| Crystal | Space group | System | Theory | Remark | Result |
|---|---|---|---|---|---|
| Cd2Si2P3Bi | C2 | - | r²SCAN+D3(BJ)-ATM | - | orientationally averaged effective hole mass (harmonic average) 0.174 m0 |
| Cu₂NiSiO₄ | P2/m | uniaxial strain ∥ [001]: -1.6% | HLE17 | - | total magnetic moment per atom 0.3 μ_B/atom |
| Ga₅AlSb₄As₂ | P3m1 | - | DFT (PBEsol) | - | atomic volume 27 Å³ per atom |
| LaAlGe₂ | P3̄m1 | - | DFT (r2SCAN) | - | electrical resistivity at 300 K 102 μΩ·cm |
| Ti2Co | I4/mcm | - | DFT (PBEsol) | - | near-Fermi-level density of states (DOS, window half-width ≈ 0.2 eV) 1.363 states/eV per atom |
| LaMnFeSn₂ | I4̄m2 | - | DFT (PBEsol) | not the ground state | E_form -0.2 eV per atom |
| VPd₂Au | P4/mmm | lattice fixed to that of VPd₂Cu | LAK | - | calculated band gap Eg 0.0 eV |
| Zn₄Se₂STe | Cm | - | N12 | - | E_form -0.6 eV per atom |
| Pb₃InO | Pm3̄m | - | hybrid DFT (HSE06) | - | incompressibility 58 GPa |
| TaAu₅ | P6̄2m | - | DFT (LDA) | - | near-Fermi-level density of states (DOS, window half-width ≈ 0.2 eV) 0.386 states/eV per atom |
| Mg₅S₄Te | I4̄m2 | +2% isotropic strain within the (001) plane | SG4 | - | strain energy 1.917 meV per atom; average in-plane stress (tensile positive) 0.606 GPa |
| Hg₄SSe₃ | R3̄m | - | mTASK | - | calculated band gap Eg 0.0 eV |
| GaAl₂BP₄ | P3m1 | - | DFT (PBEsol) | - | E_form -0.3 eV per atom |
| Cu3Zn | P63/mmc | - | r²SCAN+SOC | - | near-Fermi-level density of states (DOS, window half-width ≈ 0.2 eV) 0.257 states/eV per atom |
| MgRhPtAu | Pmmm | - | SCAN | - | near-Fermi-level density of states (DOS, window half-width ≈ 0.2 eV) 0.925 states/eV per atom; average vF 3.980 10⁵ m/s |
| CuAl2Se3I | Cm | at 2 GPa | DFT (r2SCAN) | - | lowest zone-center optical phonon frequency (negative if imaginary) 40.95 cm^-1; ε∞ (isotropic average) 5.918; directionally averaged long-wavelength refractive index 2.433 |
| RhCuAl₂ | P4/mmm | - | DFT (r2SCAN) | - | near-Fermi-level density of states (DOS, window half-width ≈ 0.2 eV) 0.276 states/eV per atom; average vF 7.600 10⁵ m/s |
| Cd₂SiSeS₃ | P1 | lattice fixed to that of Hg₂SiSeS₃ | DFT (r2SCAN) | - | lowest zone-center optical phonon frequency (negative if imaginary) 60.39 cm^-1 |
| HfZrO₄ (HZO) | Pmn2₁ | - | hybrid DFT (HSE06) | - | calculated band gap Eg 4.7 eV |
| Sr₂Sb₂O₇ (strontium pyroantimonate) | Imma | - | hybrid DFT (HSE06) | - | calculated smallest direct gap 3.768 eV |
| La2NbAsO8 | I-4m2 | - | HISS | - | Voigt–Reuss–Hill shear modulus 38.14 GPa; modulus of elasticity (Hill average) 103.5 GPa; maximum phonon frequency at Γ (simulation cell) 927.4 cm^-1; energy relative to the composition-weighted average of LaNbO₄ and LaAsO₄ in their I41/amd forms 1.248 meV per atom; isotropic Poisson ratio (VRH) 0.356; speed of sound (longitudinal, polycrystalline) 5.795 km s⁻¹ |
| SnHfO₃ | R3c | lattice fixed to that of ZnHfO₃ | DFT (PBEsol) | - | maximum phonon frequency at Γ (simulation cell) 973.5 cm^-1 |
| Ba₄Pd₄Te₃Se | Imm2 | +3% isotropic strain within the (010) plane | PET-OMat-S (machine-learned potential) | without LO-TO splitting | highest-frequency Γ mode without LO–TO splitting 127 cm^-1 |
| ZnTiPt₆ | P4/mmm | - | r²SCAN+SOC | - | E_form -0.7 eV per atom |